| Compound | Symmetry | Case | Method | Remark | Substitution energy [eV] |
|---|---|---|---|---|---|
| rhombohedral BiSbSeTe2 | R3m | S incorporated on the Se sublattice, substituted fraction x = 1/7 | PBE+D3 | - | -0.01 |
| trigonal HfNbSnS6 | P3m1 | Se incorporated on the S sublattice (site 5 of 6), substituted fraction x = 1/24 | r²SCAN | doubtful: it includes the strain energy of another functional's geometry | 0.26 |
| orthorhombic Ca2NiH4 | Cmmm | Cd incorporated on the Ca sublattice, substituted fraction x = 1/8 | GGA-PBEsol | - | 1.41 |
| Ga4Se3S | P3m1 | Sb substituting for Se (site 2 of 3), 1 in 12 | PET-OMat-S+D3(BJ) (machine-learned potential) | - | 1.98 |